Simulation summary

According to r2SCAN, Y4AuPSe2 (P2/m) has a volume-specific absorption cross-section σ_abs/V of a small sphere in H₂O (400–700 nm) of 18 μm²/μm³ and a volume-specific absorption cross-section σ_abs/V of a small sphere in H₂O (700–1350 nm) of 14 μm²/μm³.
At the r2SCAN level, LuBiO3 (Pnma) shows a number of 6p electrons per bismuth atom in filled states of 1.3, an occupied Bi 6p band center relative to the valence band maximum of -3.75 eV, a number of 2p electrons per oxygen atom in filled states of 5.0 and an occupied O 2p band center relative to the valence band maximum of -2.56 eV.
According to r2SCAN, ScNbRu2 (Pmma) has a N_3d(E_F) of Sc in states/(eV·Sc atom) of 0.14, a N_4d(E_F) of Nb in states/(eV·Nb atom) of 0.38 and a N_4d(E_F) of Ru in states/(eV·Ru atom) of 0.20.
At the r2SCAN level, ZrRu2Zn (P4/mmm) shows a Zr atomic magnetic moment μ(Zr) of -0.05 Bohr magnetons and a Ru atomic magnetic moment μ(Ru) of 0.31 Bohr magnetons.